With HSE06 hybrid DFT, we obtain for an interstitial N2 molecule in amorphous In-Ga-Zn oxide (In:Ga:Zn = 2:1:3) (at a site beside a void where it rests at charge 0 as an N2 molecule, with N bonded to Zn at 2.48 Å, and N bonded to Zn at 2.41 Å, Fermi level at the conduction band minimum, against N2 gas) (remark: a learned potential made the glass; not checked against measurements; without dispersion; one site in one model) a formation energy (charge 0) of 1.47 eV.
With DFT-LDA, we obtain for anatase-type TiO2 ((100) film at 0% biaxial strain, space group I41/amd, the ideal anatase cell's axes) (remark: the same calculation in PBEsol on the r2SCAN+rVV10 structure missed its lab check) an optical permittivity along a of 6.90, an optical permittivity along b of 6.90 and an optical permittivity along c of 6.28.
Calculations on O-deficient site (V_O) with added H close to the a-Al2O3/a-InGa3Zn2O8 interface (2.6 Å into the amorphous InGa3Zn2O8 from interface 1) with r2SCAN meta-GGA (remark: one site in one model; includes a wider rearrangement of the stack; a lower structure may be missing; the passivant doesn't stay bonded at the defect; not checked against measurements) yield a binding energy (positive if bound) relative to interstitial H 5.5 Å into the amorphous InGa3Zn2O8 (Fermi level at the VBM of amorphous InGa3Zn2O8) of -0.39 eV, a binding energy (positive if bound) relative to interstitial H 5.5 Å into the amorphous InGa3Zn2O8 (Fermi level at mid-gap of amorphous InGa3Zn2O8) of -0.39 eV and a binding energy (positive if bound) relative to interstitial H 5.5 Å into the amorphous InGa3Zn2O8 (Fermi level at the CBM of amorphous InGa3Zn2O8) of -0.39 eV.
With r2SCAN meta-GGA, we obtain for HfRhGe in P-62m, No. 189 (r2SCAN structure) a ballistic conductance per area (across the (0001) plane) of 0.455 ×10¹⁵ S/m², a ballistic conductance per area (across the (10-10) plane) of 0.314 ×10¹⁵ S/m², a ballistic conductance per area (across the (11-20) plane) of 0.320 ×10¹⁵ S/m² and a ballistic conductance per area (across the (10-11) plane) of 0.450 ×10¹⁵ S/m².
Calculations on gaseous CaBr2 (name: calcium dibromide) with ωB97M-V//ωB97X-D3(BJ) yield a Ca 4s share of the extra electron's orbital in the relaxed anion of 68 %, a Br 4p share of the extra electron's orbital in the relaxed anion of 5 %, a share of the extra electron's orbital in the relaxed anion that lies outside the free atoms' occupied shells of 24 % and a root-mean-square radius of the extra electron's orbital in the relaxed anion of 2.7 Å.
With scalar-relativistic r²SCAN, we obtain for a neutral Se atom interacting with a neutral Sb atom in vacuum (lowest electronic state found, the interaction energy over the bare nuclei's repulsion) (remark: not checked against measurements) a screening function (1.3 Å apart) of 0.00289, a screening function (1.4 Å apart) of 0.00203, a screening function (1.5 Å apart) of 0.00138, a screening function (1.6 Å apart) of 0.000881, a screening function (1.8 Å apart) of 0.000231 and a screening function (2 Å apart) of -0.000111.
Calculations on the reaction O-H* + Ru(tmm)(CO)3 → O-Ru(CO)3(tmm·H)* (Ru(tmm)(CO)3 = tricarbonyl(trimethylenemethane)ruthenium) at a full inhibitor layer of acetic acid (bound by AcOH + OH* → C2H3O2* + H2O; 3.4 per nm²), less one molecule per cell, on amorphous SiO2 surface bearing 4.1 OH groups per nm² (1.45 nm² cell) with r²SCAN+rVV10 (remark: one patch of a glass that a learned potential made; the slab has a lower form) yield a reacting H-C distance at the transition state of 1.23 Å, a reacting Ru-O distance at the transition state of 2.99 Å, a reacting O-H distance at the transition state of 1.60 Å and a reacting Ru-C distance at the transition state of 2.43 Å.
With harmonic transition-state theory on r²SCAN+rVV10//rev-vdW-DF2, we obtain for CNH2* dissociation into NH2* and C* on the Ni/Si-terminated NiSi(111) surface (remark: the same calculation in rev-vdW-DF2 missed its lab check on barriers) a log10 of the forward rate constant in s⁻¹ (200 °C) of 4.7, a log10 of the forward rate constant in s⁻¹ (300 °C) of 6.3 and a log10 of the forward rate constant in s⁻¹ (400 °C) of 7.5.
With HSE06 on r²SCAN geometries, we obtain for an O atom (bonded to 2 Ga and 1 Zn; 2.83 Å from the defect) at interstitial H (charge -1; as H on metal; nearest metals Zn at 1.6 Å, In at 2.1 Å, Zn at 2.8 Å, In at 3.0 Å and Ga at 3.3 Å) in InGaZnO4 (amorphous) (remark: such values missed their lab check; a learned potential made the glass; usually not the lowest form at this charge) a quadrupole coupling C_Q of ¹⁷O of -3.61 MHz.
With r²SCAN+rVV10, we obtain for the reaction 2 Sb (top layer) → Sb2(g) + a dimer vacancy (desorption of a group V dimer) at the two atoms of one dimer (bare Sb and bare Sb) on clean Ge(001)-(2×1) with its surface layer replaced by Sb (2.56 nm² cell) (remark: for the first to leave a perfect terrace) a zero-point correction to the reaction energy (to the separated products) of -0.06 eV.
Calculations on the (201) surface of CoSi in P213 (outer planes as cut: Si/Si/Co/Co at depths of 0.0/0.3/0.4/0.6 Å) with r²SCAN+rVV10//rev-vdW-DF2 (remark: not checked against measurements) yield a surface energy of 2.88 J/m².
With r2SCAN meta-GGA, we obtain for wurtzite GaN doped with 16.7% Y on the cation sites ((0001) film at +2% biaxial strain, one quasi-random Ga40Y8N48 cell, lowest unconstrained path found for polarization reversal in 48 formula units) (remark: not checked against measurements) a switching barrier of 77.0 meV per formula unit.
With ωB97X-D3(BJ), we obtain for the gas-phase silylation Si(CH3)3(N(CH3)2) + SiH4 → CH3Si(CH3)2SiH3 + HN(CH3)2 an activation entropy at 298 K and 1 bar (from separated reactants, singlet path) of -154.5 J/(mol K) and a zero-point contribution to the activation enthalpy (from separated reactants, singlet path) of 14.8 kJ/mol.
Calculations on an ordered monolayer of the carboxylic acid C5H10O2 (R-COOH → RCOO* + ½ H2, R = butyl) on bare Co(0001) surface (4.76 molecules per nm², 1 per cell) with optB88-vdW on rev-vdW-DF2 geometries (remark: not checked against measurements) yield a reaction energy per molecule (from the uncoated surface and the gas, negative if favourable) of -1.56 eV.
Calculations on F diffusing interstitially in PtAl2 in Fm-3m, No. 225 with r²SCAN+rVV10 on rescaled r²SCAN geometries (remark: not checked against measurements; a lower, broken-up form of the interstitial isn't counted; one hop wasn't confirmed by a DFT saddle, so a barrier may be higher; in at least one functional the barrier is too small to resolve) yield a migration barrier for diffusion in three dimensions (without zero-point energy) of 0.23 eV and a migration barrier for diffusion in three dimensions (with zero-point energy from r2SCAN) of 0.21 eV.
Calculations on substitutional B adjacent to interstitial Mn (B_Si–Mn_i) in diamond cubic Si (charge +1, spin 5/2, about C3v symmetry, nucleus: B with 4 Si at 2.09 to 2.18 Å and 1 Mn at 2.21 Å, part of the defect, 2.21 Å from the atom with the most spin) with HSE06 hybrid DFT yield a quadrupole coupling eQVzz/h of ¹¹B of -0.71 MHz, a field-gradient asymmetry η of 0.00, a net spin on the atom (in its Voronoi cell) of 0.054 electrons, a net s spin on the atom (in its PAW sphere) of -0.005 electrons and a net p spin on the atom (in its PAW sphere) of 0.017 electrons.
Calculations on CH3NCH2(ads) → CH2NCH2(ads) + H(ads) on the Ir(111) surface with harmonic transition-state theory on rev-vdW-DF2 (remark: this method missed its lab check on barriers) yield a log10 of the forward rate constant in s⁻¹ (200 °C) of 5.3, a log10 of the forward rate constant in s⁻¹ (300 °C) of 6.7, a log10 of the forward rate constant in s⁻¹ (400 °C) of 7.6, a log10 of the backward rate constant in s⁻¹ (300 °C, per site at unit coverages) of 6.7 and a log10 of the reaction probability per collision from the gas (300 °C) of 0.0.
Calculations on a neutral C atom on Si's site in clean Si(111)-(2×2) adatom reconstruction (1.54 nm² cell) with r²SCAN+rVV10 yield a mean length of the C atom's bonds to the host (in an adatom's place) of 2.00 Å, a mean length of the C atom's bonds to the host (in the top atomic layer (a site that bears an adatom)) of 2.02 Å, a mean length of the C atom's bonds to the host (in the top atomic layer (a threefold site)) of 1.85 Å, a mean length of the C atom's bonds to the host (in the second atomic layer) of 2.05 Å, a mean length of the C atom's bonds to the host (in the third atomic layer) of 1.98 Å and a mean length of the C atom's bonds to the host (in the sixth atomic layer) of 2.00 Å.
With rev-vdW-DF2, we obtain for CHCHCHCHCHO(ads) → CHCCHCHCHO(ads) + H(ads) on the Mo(110) surface (remark: this method missed its lab check) an activation barrier from the adsorbed reactant of 0.35 eV.
With ωB97M-V//ωB97X-D3(BJ), we obtain for the gas-phase protolysis Pt(MeCp)(CH3)3 + HI → Pt(MeCp)(CH3)2I + CH4 (remark: this method missed its lab check on transition metals' reaction enthalpies) a reaction enthalpy at 298 K of -117.0 kJ/mol, a Gibbs energy of reaction at 100 °C and 1 bar of -109.2 kJ/mol, a Gibbs energy of reaction at 200 °C and 1 bar of -107.5 kJ/mol, a Gibbs energy of reaction at 300 °C and 1 bar of -105.6 kJ/mol and a Gibbs energy of reaction at 400 °C and 1 bar of -103.8 kJ/mol.
With HSE06 hybrid DFT, we obtain for an As-on-O substitution (AsO) in B4 ZnO (charge 0, spin 1/2, about Cs symmetry, nucleus: Zn with 3 O at 1.96 to 1.98 Å and 1 As at 2.35 Å, 2.35 Å from the atom with the most spin) (remark: the isotropic part lacks core polarization) a principal ⁶⁷Zn hyperfine value (smallest in size) of 1.72 MHz, a principal ⁶⁷Zn hyperfine value (middle in size) of 3.60 MHz and a principal ⁶⁷Zn hyperfine value (largest in size) of 16.2 MHz.
With HSE06 hybrid DFT, we obtain for interstitial H near the interface of Si4O5N2 on Si(001) (0.9 Å into the Si from interface 2, bonded to 1 N at charge +1, bonded to 1 Si at charge -1) (remark: one site in one model; shallow levels aren't counted; its depth differs with its charge) a stable charge with the Fermi level at the VBM of Si of 1 e and a stable charge with the Fermi level at the CBM of Si of -1 e.
With ωB97M-V/SMD//B3LYP-D4 with 12 explicit outer waters and a learned potential's vibrations, we obtain for the aqueous conversion of [BaCl(H2O)7]⁺ (square antiprismatic, singlet) to [BaCl(H2O)8]⁺ (capped square antiprismatic, singlet) (balanced by liquid water) (remark: not checked against measurements; unsure by about 10 kJ/mol; a structure keeps a stray imaginary mode) a standard Gibbs energy change at 25 °C of 3.0 kJ/mol.
With r²SCAN+rVV10//rev-vdW-DF2, we obtain for CH2CH* dissociation into CH2* and CH* on Rh(111) (remark: the same calculation in rev-vdW-DF2 missed its lab check; the slab's lower magnetic state isn't used) an activation barrier from the adsorbed reactant of 0.93 eV.